Calculated properties

triclinic C₈H₂₀N₆NiS₂ (space group P1̄) by r2SCAN+rVV10 shifted to the HSE06 gap → onset of direct absorption at 1 per μm 3.72 eV, theoretical onset above band gap 0.10 eV, onset of direct absorption at 10 per μm 5.39 eV, direct absorption at 589 nm 0.00 per μm, efficiency of an ideal solar cell 0.5 μm thick by direct absorption 0.4 %
trigonal NaInGa₂Cl₈ (space group P3̄) by r2SCAN+rVV10 shifted to the HSE06 gap → onset of direct absorption at 1 per μm 5.74 eV, theoretical onset above band gap 0.21 eV, onset of direct absorption at 10 per μm 5.74 eV, direct absorption at 589 nm 0.00 per μm, efficiency of an ideal solar cell 0.5 μm thick by direct absorption 0.0 %
rhombohedral KBaAu₃H₆ (space group R3) by r2SCAN shifted to the HSE06 gap → onset of direct absorption at 1 per μm 3.19 eV, theoretical onset above band gap 0.02 eV, onset of direct absorption at 10 per μm 3.43 eV, direct absorption at 589 nm 0.00 per μm, efficiency of an ideal solar cell 0.5 μm thick by direct absorption 2.8 %
rhombohedral Sr₁₅Pd₅O₂₄ (space group R32) by r2SCAN shifted to the HSE06 gap → onset of direct absorption at 1 per μm 2.91 eV, theoretical onset above band gap 0.01 eV, onset of direct absorption at 10 per μm 4.02 eV, direct absorption at 589 nm 0.00 per μm, efficiency of an ideal solar cell 0.5 μm thick by direct absorption 3.2 %
monoclinic La₂CdCl₈ (space group C2/m) by r2SCAN+rVV10 shifted to the HSE06 gap → onset of direct absorption at 1 per μm 5.35 eV, theoretical onset above band gap 0.18 eV, onset of direct absorption at 10 per μm 5.63 eV, direct absorption at 589 nm 0.00 per μm, efficiency of an ideal solar cell 0.5 μm thick by direct absorption 0.0 %
rhombohedral CsTlBr₂ (space group R3̄m) by r2SCAN+rVV10 shifted to the HSE06 gap → onset of direct absorption at 1 per μm 4.43 eV, theoretical onset above band gap 0.39 eV, onset of direct absorption at 10 per μm 4.87 eV, direct absorption at 589 nm 0.00 per μm, efficiency of an ideal solar cell 0.5 μm thick by direct absorption 0.0 %
monoclinic Hg₂MnF₈ (space group C2/m) by r2SCAN+U shifted to the HSE06 gap → onset of direct absorption at 1 per μm 3.72 eV, theoretical onset above band gap 0.07 eV, onset of direct absorption at 10 per μm 4.68 eV, direct absorption at 589 nm 0.00 per μm, efficiency of an ideal solar cell 0.5 μm thick by direct absorption 0.4 %
tetragonal NaBiWO₄(SeO₄) (space group I4̄) by r2SCAN shifted to the HSE06 gap with spin–orbit coupling → onset of direct absorption at 1 per μm 4.45 eV, theoretical onset above band gap 0.14 eV, onset of direct absorption at 10 per μm 4.48 eV, direct absorption at 589 nm 0.00 per μm, efficiency of an ideal solar cell 0.5 μm thick by direct absorption 0.0 %
orthorhombic BaH₂TeO₂F₄ (space group Pmn2₁) by r2SCAN shifted to the HSE06 gap → onset of direct absorption at 1 per μm 6.45 eV, theoretical onset above band gap 0.07 eV, onset of direct absorption at 10 per μm 6.45 eV, direct absorption at 589 nm 0.00 per μm, efficiency of an ideal solar cell 0.5 μm thick by direct absorption 0.0 %
monoclinic Ba₃(PO₄)₂ (space group P2₁/c) by r2SCAN shifted to the HSE06 gap → onset of direct absorption at 1 per μm 6.80 eV, theoretical onset above band gap 0.97 eV, onset of direct absorption at 10 per μm 7.37 eV, direct absorption at 589 nm 0.00 per μm, efficiency of an ideal solar cell 0.5 μm thick by direct absorption 0.0 %
PbSnF6 (space group R-3) by r2SCAN shifted to the HSE06 gap → onset of direct absorption at 1 per μm 6.22 eV, theoretical onset above band gap 0.26 eV, onset of direct absorption at 10 per μm 6.45 eV, direct absorption at 589 nm 0.00 per μm, efficiency of an ideal solar cell 0.5 μm thick by direct absorption 0.0 %
triclinic HgVO₃ (space group P1̄) by r2SCAN+rVV10 shifted to the HSE06 gap → onset of direct absorption at 1 per μm 3.04 eV, theoretical onset above band gap 0.30 eV, onset of direct absorption at 10 per μm 3.12 eV, direct absorption at 589 nm 0.00 per μm, efficiency of an ideal solar cell 0.5 μm thick by direct absorption 3.6 %
CaZnSiO4 (space group Cmcm) by r2SCAN shifted to the HSE06 gap → onset of direct absorption at 1 per μm 5.54 eV, theoretical onset above band gap 0.65 eV, onset of direct absorption at 10 per μm 6.48 eV, direct absorption at 589 nm 0.00 per μm, efficiency of an ideal solar cell 0.5 μm thick by direct absorption 0.0 %
monoclinic Cs₂ThI₄Br₂ (space group C2/m) by r2SCAN+rVV10 shifted to the HSE06 gap → onset of direct absorption at 1 per μm 4.25 eV, theoretical onset above band gap 0.16 eV, onset of direct absorption at 10 per μm 4.32 eV, direct absorption at 589 nm 0.00 per μm, efficiency of an ideal solar cell 0.5 μm thick by direct absorption 0.0 %
orthorhombic CsCdScO₃ (space group Cmcm) by r2SCAN shifted to the HSE06 gap → onset of direct absorption at 1 per μm 4.66 eV, theoretical onset above band gap 0.67 eV, onset of direct absorption at 10 per μm 5.30 eV, direct absorption at 589 nm 0.00 per μm, efficiency of an ideal solar cell 0.5 μm thick by direct absorption 0.0 %
tetragonal BaSrCd₂F₈ (space group I4̄) by r2SCAN shifted to the HSE06 gap → onset of direct absorption at 1 per μm 6.82 eV, theoretical onset above band gap 0.26 eV, onset of direct absorption at 10 per μm 7.31 eV, direct absorption at 589 nm 0.00 per μm, efficiency of an ideal solar cell 0.5 μm thick by direct absorption 0.0 %
monoclinic Cs₃La₂ScSe₆ (space group C2/m) by r2SCAN+rVV10 shifted to the HSE06 gap → onset of direct absorption at 1 per μm 3.11 eV, theoretical onset above band gap 0.44 eV, onset of direct absorption at 10 per μm 3.24 eV, direct absorption at 589 nm 0.00 per μm, efficiency of an ideal solar cell 0.5 μm thick by direct absorption 3.1 %
triclinic C₂H₅KN₃O₃PS₂ (space group P1̄) by r2SCAN+rVV10 shifted to the HSE06 gap → onset of direct absorption at 1 per μm 4.84 eV, theoretical onset above band gap 0.13 eV, onset of direct absorption at 10 per μm 5.15 eV, direct absorption at 589 nm 0.00 per μm, efficiency of an ideal solar cell 0.5 μm thick by direct absorption 0.0 %
TlCeCoF6 (space group P-31c) by r2SCAN+U shifted to the HSE06 gap → onset of direct absorption at 1 per μm 6.00 eV, theoretical onset above band gap 1.88 eV, onset of direct absorption at 10 per μm 7.57 eV, direct absorption at 589 nm 0.00 per μm, efficiency of an ideal solar cell 0.5 μm thick by direct absorption 0.0 %
γ-NaFeO₂ by r2SCAN+U shifted to the HSE06 gap → onset of direct absorption at 1 per μm 4.65 eV, theoretical onset above band gap 0.11 eV, onset of direct absorption at 10 per μm 4.74 eV, direct absorption at 589 nm 0.00 per μm, efficiency of an ideal solar cell 0.5 μm thick by direct absorption 0.0 %
C11H20N2O3 (space group P1) by r2SCAN+rVV10 shifted to the HSE06 gap → onset of direct absorption at 1 per μm 6.45 eV, theoretical onset above band gap 0.08 eV, onset of direct absorption at 10 per μm 6.45 eV, direct absorption at 589 nm 0.00 per μm, efficiency of an ideal solar cell 0.5 μm thick by direct absorption 0.0 %
triclinic C₁₈H₁₂ClN₅ (space group P1̄) by r2SCAN+rVV10 shifted to the HSE06 gap → onset of direct absorption at 1 per μm 4.05 eV, theoretical onset above band gap 0.02 eV, onset of direct absorption at 10 per μm 4.10 eV, direct absorption at 589 nm 0.00 per μm, efficiency of an ideal solar cell 0.5 μm thick by direct absorption 0.0 %
monoclinic Na₂Fe(AsO₄)(CO₃) (space group P2₁/m) by r2SCAN+U shifted to the HSE06 gap → onset of direct absorption at 1 per μm 3.99 eV, theoretical onset above band gap 0.48 eV, onset of direct absorption at 10 per μm 4.68 eV, direct absorption at 589 nm 0.00 per μm, efficiency of an ideal solar cell 0.5 μm thick by direct absorption 0.2 %
orthorhombic Sr₂MnGaO₅ (space group Fmmm) by r2SCAN+U shifted to the HSE06 gap → onset of direct absorption at 1 per μm 3.29 eV, theoretical onset above band gap 0.34 eV, onset of direct absorption at 10 per μm 3.87 eV, direct absorption at 589 nm 0.00 per μm, efficiency of an ideal solar cell 0.5 μm thick by direct absorption 2.2 %
monoclinic KZn₄(BO₃)₃ (space group P2/c) by r2SCAN shifted to the HSE06 gap → onset of direct absorption at 1 per μm 5.43 eV, theoretical onset above band gap 0.67 eV, onset of direct absorption at 10 per μm 6.62 eV, direct absorption at 589 nm 0.00 per μm, efficiency of an ideal solar cell 0.5 μm thick by direct absorption 0.0 %
Gd4Si2O7S3 (space group I41/amd) by r2SCAN shifted to the HSE06 gap → onset of direct absorption at 1 per μm 3.59 eV, theoretical onset above band gap 0.21 eV, onset of direct absorption at 10 per μm 4.49 eV, direct absorption at 589 nm 0.00 per μm, efficiency of an ideal solar cell 0.5 μm thick by direct absorption 0.9 %
triclinic (C₆H₁₈N₂)Cl₂ (space group P1̄) by r2SCAN+rVV10 shifted to the HSE06 gap → onset of direct absorption at 1 per μm 7.07 eV, theoretical onset above band gap 0.11 eV, onset of direct absorption at 10 per μm 7.38 eV, direct absorption at 589 nm 0.00 per μm, efficiency of an ideal solar cell 0.5 μm thick by direct absorption 0.0 %
triclinic AuGeF₆ (space group P1̄) by r2SCAN+rVV10 shifted to the HSE06 gap → onset of direct absorption at 1 per μm 3.22 eV, theoretical onset above band gap 0.04 eV, onset of direct absorption at 10 per μm 3.25 eV, direct absorption at 589 nm 0.00 per μm, efficiency of an ideal solar cell 0.5 μm thick by direct absorption 1.2 %
orthorhombic Y(SeO₃)Br (space group Pnma) by r2SCAN shifted to the HSE06 gap → onset of direct absorption at 1 per μm 5.56 eV, theoretical onset above band gap 0.05 eV, onset of direct absorption at 10 per μm 5.61 eV, direct absorption at 589 nm 0.00 per μm, efficiency of an ideal solar cell 0.5 μm thick by direct absorption 0.0 %
Na3Ce2YSe6 (space group C2/m) by r2SCAN+rVV10 shifted to the HSE06 gap → onset of direct absorption at 1 per μm 3.13 eV, theoretical onset above band gap 0.27 eV, onset of direct absorption at 10 per μm 5.07 eV, direct absorption at 589 nm 0.00 per μm, efficiency of an ideal solar cell 0.5 μm thick by direct absorption 2.3 %
tetragonal HoOCl (space group P4/nmm) by r2SCAN shifted to the HSE06 gap (remark: 4f levels left out) → onset of direct absorption at 1 per μm 7.15 eV, theoretical onset above band gap 0.57 eV, onset of direct absorption at 10 per μm 7.36 eV, direct absorption at 589 nm 0.00 per μm, efficiency of an ideal solar cell 0.5 μm thick by direct absorption 0.0 %
trigonal FrFe(SO₄)₂ (space group P3̄) by r2SCAN+U shifted to the HSE06 gap → onset of direct absorption at 1 per μm 3.82 eV, theoretical onset above band gap 0.10 eV, onset of direct absorption at 10 per μm 3.90 eV, direct absorption at 589 nm 0.00 per μm, efficiency of an ideal solar cell 0.5 μm thick by direct absorption 0.3 %